Computed values

r2SCAN run on ScYSi [I4/mmm] finished: density of states within about 0.2 eV of the Fermi level = 1.103 states/eV per atom, shear modulus (Hill average) = 55.50 GPa, Young's modulus (Hill average) = 134.9 GPa, elastic constant C11 = 132.9 GPa, elastic constant C12 = 52.81 GPa, elastic constant C13 = 38.61 GPa
HSE06 run on Mg5Sr [P6/mmm] finished: lowest optical phonon at the zone centre (negative if imaginary) = 67.72 cm⁻¹
PBEsol run on Na5PS [P4/mmm] finished: shear modulus (Hill average) = 19.47 GPa, Young's modulus (Hill average) = 47.62 GPa, elastic constant C11 = 61.20 GPa, elastic constant C12 = 6.57 GPa, elastic constant C13 = 19.83 GPa
PBEsol run on SnZn2AuCa [I4mm] finished: resistivity at 300 K = 18.7 μΩ cm
MGGAC run on LaNaTe2 [P-3m1] finished: hole mass (harmonic mean over directions) = 0.552 m_e
r2SCAN run on BiAu2Ni3 [P-6m2] finished: volume = 16.8 Å³ per atom
HSE06 run on CoCu2SiSe4 [Fmm2] (remark: doubtful: it includes the strain energy of another functional's geometry) finished: energy of formation = -0.49 eV per atom
r2SCAN run on BiKFr2H2F4 [I4/mmm] finished: volume = 22.4 Å³ per atom
r2SCAN run on GaSc2P [Cmcm], -0.5% biaxial strain in the (001) plane finished: longest distance from Ga to its first shell of neighbours = 3.104 Å, strain normal to the (001) plane = 0.365 %
HISS+SOC run on Pb2Cd2S3Se [R-3m] finished: calculated smallest direct gap = 1.270 eV
r2SCAN run on Zr2Mo [C2/m], on the lattice of Ti2Mo finished: calculated band gap = 0.00 eV
PBEsol run on Pt2TiHfCa [I-4m2] finished: volume = 21.0 Å³ per atom